Computed values

We ran r²SCAN+U on Cu2NbV3(PO4)6 (space group P1) and found that its elastic modulus c24 is 10.8 GPa, its elastic modulus c25 is -0.5 GPa, its elastic modulus c26 is 3.5 GPa, its elastic modulus c34 is 7.7 GPa, its elastic modulus c35 is 10.9 GPa and its elastic modulus c36 is 3.6 GPa.
When trigonal Cs3I8Mn2Tl (space group P-3m1) is calculated with r²SCAN+U+rVV10, the centroid of the occupied Mn 3d PDOS (E_VBM = 0) is -3.49 eV, the iodine 5p occupation number per atom is 5.6 and the centroid of the occupied I 5p PDOS (E_VBM = 0) is -1.29 eV.